Task: estimate the MACE-MPA-0 (machine-learned potential) result for ordered PtNiGe0.5Si0.5 in P4mm, no. 99 (remark: without LO-TO splitting).
Answer: ω_max(Γ) 397 cm-1

Task: estimate the MACE-MPA-0 (machine-learned potential) result for IrCo5 in P-62m, no. 189.
Answer: cell volume per atom 11.6 Å³ per atom

Task: estimate the DFT (LDA) result for MgPd2Ag in F-43m, no. 216 (remark: doubtful: it includes the strain energy of another functional's geometry).
Answer: total energy with respect to the P4/mmm structure 91.37 meV per atom

Task: estimate the MACE-MPA-0 (machine-learned potential) result for Zr6B3N2 in C2/m.
Answer: G_VRH 96.48 GPa, modulus of elasticity (Hill average) 240.6 GPa, Poisson's ratio (Voigt–Reuss–Hill average) 0.247, longitudinal wave velocity of the polycrystalline aggregate 6.806 km s⁻¹, speed of sound (shear waves, polycrystal) 3.946 km s⁻¹ and Debye temperature from elastic constants 531.0 K

Q: What does DFT-PBEsol give for CrV2CN2 in Fmmm, no. 69?
A: The maximum distance from V to its first-shell neighbors is 2.196 Å.

Q: What does mBEEF give for Nb2V3Mo in R-3m, no. 166 (under biaxial strain of -2% in the (0001) plane)?
A: The cell volume per atom is 15.1 Å³ per atom.

Task: estimate the HSE12 result for ordered Ba2.5Sr0.5LaCd4 in I4/mmm, no. 139 (lattice parameters set to Ba5SrLa2In8 values).
Answer: calculated E_gap 0.00 eV

Q: What does DFT (LDA) give for double perovskite Ba2CdWO6 in Fm-3m, no. 225 (at a pressure of 12 GPa)?
A: The calculated E_gap is 2.84 eV.